DFT results

GGA-PBEsol gives ordered NaTa0.5Nb0.5O3 [R-3, rhombohedral] a formation energy from the elements of -2.6 eV per atom. AM05 gives Mg2TiSiO6 [Cm, monoclinic] a Debye characteristic temperature from elastic data of 639.2 K. r²SCAN predicts that W2MoN3 [Amm2, orthorhombic] ((001) plane strained biaxially by -1%) has a lattice constant a of 2.849 angstrom, a unit-cell edge length b of 2.833 angstrom, a cell length c of 14.99 angstrom, a volumetric mass density of 13.88 g/cm3, a mean NN distance of 2.168 angstrom and a shortest Mo nearest-neighbour distance of 2.181 angstrom. GGA-PBEsol predicts that InGa2Sb2As [P3m1, trigonal] has a V/N of 29 Å^3/atom.